{"compound": "lead tin telluride PbSnTe2", "space_group": "R-3m", "method": "derived from perturbation theory for the dielectric response (r2SCAN)", "maximum refractive index n over all polarization directions": 5.78, "mean Born dynamical charge on Sn [e]": 6.57}
{"compound": "Bi2Po5", "space_group": "R-3m", "method": "r2SCAN+D4", "transport spin polarization (negative if minority spins dominate) [%]": 0.00, "rms electron velocity at the Fermi level [10⁵ m/s]": 10.84, "ω_p,a [eV]": 7.30, "plasma energy along the b direction [eV]": 7.30, "plasma frequency ω_p along c [eV]": 6.06, "smallest principal value of the plasma frequency tensor [eV]": 6.06}